First-principles data

Calculations on TaTiMn4B2 (space group Amm2) (uniaxial [100] strain of +2.4%) with CHGNet 0.3.0 (machine-learned potential) (remark: doubtful: it relaxed to a cell whose proportions differ from the given one's by over 8%) yield a mean atomic volume of 10.9 A^3/atom. With SG4, we obtain for Ru7Mn3 (space group P3m1) a density of states N(E) averaged over approximately EF ± 0.2 eV of 1.005 states/eV per atom. Calculations on HfZrOsCo (space group F-43m) with DFT-r2SCAN yield a mean atomic volume of 16.9 A^3/atom. Calculations on Sr2IrPt3In4 (space group P-4m2) (under 1.5 GPa) with optB88-vdW yield a density of states N(E) averaged over approximately EF ± 0.2 eV of 0.485 states/eV per atom. Calculations on LiLuPtGe (space group F-43m) (cell parameters taken from LiLuNiGe) with MACE-MPA-0 (machine-learned potential) yield a shear modulus (VRH average) of 75.83 GPa, a Young's modulus E in the Hill approximation of 203.1 GPa, a c11 of 277.5 GPa, a c12 of 176.3 GPa, a c44 of 99.45 GPa and a Poisson's ratio (Hill) of 0.339. Calculations on UIr2 (space group Fd-3m) with optPBE-vdW yield a magnetization M of 0.48 μB per atom. With r2SCAN+rVV10, we obtain for Ge6SnSe8 (space group R-3) (+2.4% [1-100]/[0001] shear strain) a calculated direct band gap of 0.633 eV. Calculations on Sr2PdPt5Al4 (space group Cmmm) with vdW-DF-cx yield a mean atomic volume of 18.3 A^3/atom. With DFT-r2SCAN, we obtain for Fe6CoMn2Ni3 (space group P4mm) a density of states N(E) averaged over approximately EF ± 0.4 eV of 0.785 states/eV per atom, a DOS spin polarization near EF of -27.01 % and a largest on-site spin moment of 2.871 μ_B. With DFT (LDA), we obtain for HgZnSeTe (space group Pmm2) a K0 of 56 GPa. Calculations on Hf2ZrCo4Ge2Si2 (space group Immm) with DFT-r2SCAN yield a K0 of 189 GPa. Calculations on CrCoPt2 (space group P4/mmm) (ε_biax = +4.5% in the (001) plane) with PBEsol+DMFT yield a largest paramagnetic-state d-shell local moment at long times of 3.403 μ_B and a largest instantaneous d-shell magnetic moment of 3.675 μ_B. With DFT-r2SCAN, we obtain for cubic perovskite SrNbO3 (space group Pm-3m) an a of 4.038 Å, a D_calc of 5.764 g/cc and a nearest-neighbor distance averaged over all atoms of 2.186 Å. Experimentally, it has a = 4.023 Å (cubic perovskite). With DFT-PBEsol, we obtain for Pt3Cu4 (space group R3m) (ε_biax = +1% in the (0001) plane) a mean atomic volume of 13.3 A^3/atom. With DFT-PBEsol, we obtain for RuSn2 (space group I4/mcm) a density of states N(E) averaged over approximately EF ± 0.2 eV of 0.658 states/eV per atom. With DFT (LDA), we obtain for MnSi (space group Pm-3m) a density of states N(E) averaged over approximately EF ± 0.2 eV of 0.932 states/eV per atom and an average electron speed at the Fermi level of 4.100 10⁵ m/s.